Simulation summary

We ran LDA on monoclinic ZrO2, space group P21/c, doped with calcium (9.38% of cation sites) and containing 4.69% compensating oxygen vacancies (cell and ions relaxed to zero stress, single Zr29Ca3O61 SQS cell) (remark: not checked against measurements; the polar phase is strongly distorted) and found that its energy relative to the polar Pca21 phase is -21.5 meV per formula unit.
When antipolar orthorhombic (Pbca) HfO2 with C on 6.25% of the cation sites (stress-free, one quasi-random Hf30C2O64 cell) is calculated with PBEsol (remark: not checked against measurements), the energy relative to the polar Pca21 phase is -7.2 meV per formula unit.
When antipolar orthorhombic Pbca HfO2 with a gadolinium cation fraction of 6.25% and a compensating oxygen-vacancy concentration of 1.56% of O sites (cell and ions relaxed to zero stress, single Hf30Gd2O63 SQS cell) is calculated with r²SCAN+rVV10 (remark: not checked against measurements), the energy relative to the polar Pca21 phase is -15.0 meV per formula unit.
We ran PBEsol on monoclinic (P21/c) ZrO2 with Si on 6.25% of the cation sites, the dopants successively filling adjacent cation planes perpendicular to the polar phase's b axis (no external stress, supercell composition Zr30Si2O64) (remark: not checked against measurements; the monoclinic phase is strongly distorted) and found that its energy relative to the polar Pca21 phase is -56.7 meV per formula unit.
We ran r²SCAN+rVV10 on tetragonal P42/nmc Hf0.5Zr0.5O2 with Fe substituting 18.8% of the cation sites and charge-compensating vacancies on 4.69% of the O sites (cell and ions relaxed to zero stress, single Hf13Zr13Fe6O61 SQS cell) (remark: this method missed its lab check; the tetragonal cell is distorted, and is tetragonal only on average) and found that its energy relative to the polar Pca21 phase is -21.4 meV per formula unit.
When Pbcn-phase ZrO2 with Sn substituting 18.8% of the cations (cell and ions relaxed to zero stress, single Zr26Sn6O64 SQS cell) is calculated with r²SCAN+rVV10 (remark: not checked against measurements), the energy relative to the polar Pca21 phase is 31.8 meV per formula unit.
When antipolar orthorhombic Pbca Hf0.5Zr0.5O2 with a beryllium cation fraction of 3.12% and a compensating oxygen-vacancy concentration of 1.56% of O sites (cell and ions relaxed to zero stress, single Zr16Hf15BeO63 SQS cell) is calculated with LDA (remark: not checked against measurements), the energy relative to the polar Pca21 phase is -7.3 meV per formula unit.
When antipolar orthorhombic (Pbca) Hf0.5Zr0.5O2 with Ga on 18.8% of the cation sites and compensating vacancies on 4.69% of the O sites (stress-free, one quasi-random Hf13Zr13Ga6O61 cell) is calculated with LDA (remark: not checked against measurements), the energy relative to the polar Pca21 phase is -11.5 meV per formula unit.